RbAgF3 in I4/mcm by DFT (PBE) -> enthalpy of formation -1.88 eV/atom